crystal & symmetry & method & bulk modulus [GPa] \\
\hline
Zr2NbSi2 & P4/mbm & r2SCAN meta-GGA & 159 \\
Al4 Nb2 Sc1 & I4/mmm & r2SCAN meta-GGA & 124 \\